r2SCAN+rVV10 predicts that the (230) CdBe3Te4 surface (space group #31) has a surface energy of 0.44 J/m^2.